Q: What does optB86b-vdW give for Al2InZnSr (Imm2)?
A: The density of states N(E) averaged over approximately E_F ± 0.2 eV is 0.245 states/eV per atom.

Q: What does MVS give for ZnSb2 (Immm)?
A: The density of states N(E) averaged over approximately E_F ± 0.2 eV is 0.492 states/eV per atom.

Q: What does SCAN+rVV10 give for MoAs2 (C2/m)?
A: The density of states N(E) averaged over approximately E_F ± 0.2 eV is 0.319 states/eV per atom.

Q: What does optB86b-vdW give for In4CuP4Se (R3m)?
A: The density of states N(E) averaged over approximately E_F ± 0.2 eV is 0.336 states/eV per atom.